Computed values

* BaCaZnBiAs in Cmc21: DFT (PBEsol) (remark: doubtful: the cell and its end members may not have kept one structure) energy of mixing from BaCaZnBi2 and BaCaZnAs2 in the Cmc21 structure 20.04 meV/atom